Simulation summary

BaAg₂SiSe₄ (I4̄2m) by r2SCAN and r2SCAN+rVV10 (remark: has imaginary modes) => highest polar longitudinal frequency 428 cm-1
Ag6TaVS8 (P-4m2), holes by r2SCAN+SOC (remark: The undoped crystal's own electrons and holes change the coefficient by 10 μV/K or more up to 10¹⁸ per cm³ at 900 K, and the second set's often at heavier doping and lower temperature too. Those values hang on the gap, and on giving electrons and holes the same relaxation time. r2SCAN usually makes a gap too narrow. HSE06 gives these bands a gap of 1.84 eV) => highest power factor over relaxation time (300 K) 16 ×10¹⁰ W/(m K² s), highest power factor over relaxation time (600 K) 38 ×10¹⁰ W/(m K² s), highest power factor over relaxation time (900 K) 50 ×10¹⁰ W/(m K² s)